{"formula": "CuTiNbO5", "sg": "P21", "xc": "DFT (r2SCAN)", "crystallographic density D_x [g cm⁻³]": 4.30, "atomization energy per atom [eV atom⁻¹]": 6.23}
{"formula": "HfAlC", "sg": "P1", "xc": "DFT (r2SCAN)", "crystallographic density D_x [g cm⁻³]": 8.63, "signed distance to the hull of all other phases (positive above) [meV atom⁻¹]": 36, "atomization energy per atom [eV atom⁻¹]": 6.56, "N(E_F) [per eV per atom]": 0.12}
{"formula": "Ti3Ta2NbMn6Ge5Si", "sg": "Amm2", "xc": "DFT (r2SCAN)", "crystallographic density D_x [g cm⁻³]": 8.08, "signed distance to the hull of all other phases (positive above) [meV atom⁻¹]": 16, "atomization energy per atom [eV atom⁻¹]": 4.94, "N(E_F) [per eV per atom]": 0.39}
{"formula": "Ag2ZnSb", "sg": "P-3m1", "xc": "r2SCAN+rVV10", "crystallographic density D_x [g cm⁻³]": 8.45, "signed distance to the hull of all other phases (positive above) [meV atom⁻¹]": 52, "atomization energy per atom [eV atom⁻¹]": 2.69, "N(E_F) [per eV per atom]": 0.23}
{"formula": "LiRuGe", "sg": "Cmcm", "xc": "DFT (r2SCAN)", "crystallographic density D_x [g cm⁻³]": 7.54, "signed distance to the hull of all other phases (positive above) [meV atom⁻¹]": 1, "atomization energy per atom [eV atom⁻¹]": 4.24, "N(E_F) [per eV per atom]": 0.29}
{"formula": "Sc3TiW6Si8", "sg": "P21", "xc": "DFT-PBEsol", "crystallographic density D_x [g cm⁻³]": 9.24, "signed distance to the hull of all other phases (positive above) [meV atom⁻¹]": 16, "N(E_F) [per eV per atom]": 0.38}
{"formula": "Sr2NiGa5Si", "sg": "Pma2", "xc": "DFT (r2SCAN)", "crystallographic density D_x [g cm⁻³]": 5.39, "signed distance to the hull of all other phases (positive above) [meV atom⁻¹]": 39, "atomization energy per atom [eV atom⁻¹]": 3.51, "N(E_F) [per eV per atom]": 0.33}
{"formula": "YHf3N3", "sg": "R3m", "xc": "DFT (r2SCAN)", "crystallographic density D_x [g cm⁻³]": 11.29, "signed distance to the hull of all other phases (positive above) [meV atom⁻¹]": 11, "atomization energy per atom [eV atom⁻¹]": 7.07, "N(E_F) [per eV per atom]": 0.29}
{"formula": "Au2RuO6", "sg": "P21/m", "xc": "DFT (r2SCAN)", "crystallographic density D_x [g cm⁻³]": 6.67, "atomization energy per atom [eV atom⁻¹]": 3.74, "N(E_F) [per eV per atom]": 0.171}
{"formula": "Zr2RuO6", "sg": "Pca21", "xc": "DFT (r2SCAN)", "crystallographic density D_x [g cm⁻³]": 6.12, "signed distance to the hull of all other phases (positive above) [meV atom⁻¹]": 85, "atomization energy per atom [eV atom⁻¹]": 6.67}
{"formula": "SrAl3Ge2", "sg": "R-3m", "xc": "DFT (r2SCAN)", "crystallographic density D_x [g cm⁻³]": 3.94, "atomization energy per atom [eV atom⁻¹]": 3.68, "N(E_F) [per eV per atom]": 0.18}
{"formula": "Pb4Ni4O13", "sg": "F-43m", "xc": "DFT (r2SCAN)", "crystallographic density D_x [g cm⁻³]": 8.90, "atomization energy per atom [eV atom⁻¹]": 4.12, "N(E_F) [per eV per atom]": 0.557}
{"formula": "Ag3GaSiO5", "sg": "P2/c", "xc": "DFT (r2SCAN)", "crystallographic density D_x [g cm⁻³]": 6.24, "signed distance to the hull of all other phases (positive above) [meV atom⁻¹]": 75, "atomization energy per atom [eV atom⁻¹]": 4.48}
{"formula": "BiPd2ZrS6", "sg": "P2/m", "xc": "r2SCAN+rVV10", "crystallographic density D_x [g cm⁻³]": 5.49, "signed distance to the hull of all other phases (positive above) [meV atom⁻¹]": 92, "atomization energy per atom [eV atom⁻¹]": 4.35, "N(E_F) [per eV per atom]": 0.19}
{"formula": "Lu5ZrMnCo9Si2", "sg": "P3m1", "xc": "DFT (r2SCAN)", "crystallographic density D_x [g cm⁻³]": 10.13, "signed distance to the hull of all other phases (positive above) [meV atom⁻¹]": 53, "atomization energy per atom [eV atom⁻¹]": 4.92, "N(E_F) [per eV per atom]": 0.44}
{"formula": "Zn2WO5", "sg": "P-1", "case": "no spin", "xc": "DFT (r2SCAN)", "crystallographic density D_x [g cm⁻³]": 6.86, "atomization energy per atom [eV atom⁻¹]": 5.09}
{"formula": "Mn5Al2Si3", "sg": "I4/mmm", "xc": "DFT (r2SCAN)", "crystallographic density D_x [g cm⁻³]": 5.18, "signed distance to the hull of all other phases (positive above) [meV atom⁻¹]": 76, "atomization energy per atom [eV atom⁻¹]": 4.01, "N(E_F) [per eV per atom]": 0.37}
{"formula": "YZrAsS5", "sg": "P21", "xc": "r2SCAN+rVV10", "crystallographic density D_x [g cm⁻³]": 4.19, "signed distance to the hull of all other phases (positive above) [meV atom⁻¹]": 71, "atomization energy per atom [eV atom⁻¹]": 5.03}
{"formula": "CuZnV2O6", "sg": "Cc", "xc": "r2SCAN+U", "crystallographic density D_x [g cm⁻³]": 4.48, "signed distance to the hull of all other phases (positive above) [meV atom⁻¹]": 24}
{"formula": "WSb2Se5", "sg": "P21/c", "xc": "r2SCAN+rVV10", "crystallographic density D_x [g cm⁻³]": 6.70, "signed distance to the hull of all other phases (positive above) [meV atom⁻¹]": 46, "atomization energy per atom [eV atom⁻¹]": 3.80}
{"formula": "Pd5Ag2Si3", "sg": "P4/mmm", "xc": "DFT (r2SCAN)", "crystallographic density D_x [g cm⁻³]": 8.67, "signed distance to the hull of all other phases (positive above) [meV atom⁻¹]": 142, "atomization energy per atom [eV atom⁻¹]": 4.39, "N(E_F) [per eV per atom]": 0.28}
{"formula": "Ru2VO7", "sg": "P2/c", "xc": "r2SCAN+rVV10", "crystallographic density D_x [g cm⁻³]": 5.89, "signed distance to the hull of all other phases (positive above) [meV atom⁻¹]": 11}
{"formula": "LiMn2Co2Sb2", "sg": "P-4m2", "xc": "DFT (r2SCAN)", "crystallographic density D_x [g cm⁻³]": 7.58, "signed distance to the hull of all other phases (positive above) [meV atom⁻¹]": 130, "atomization energy per atom [eV atom⁻¹]": 3.41, "N(E_F) [per eV per atom]": 0.44}
{"formula": "Sr3PtTe4", "sg": "C2/m", "xc": "DFT (r2SCAN)", "crystallographic density D_x [g cm⁻³]": 5.82, "signed distance to the hull of all other phases (positive above) [meV atom⁻¹]": 35, "atomization energy per atom [eV atom⁻¹]": 4.11, "N(E_F) [per eV per atom]": 0.14}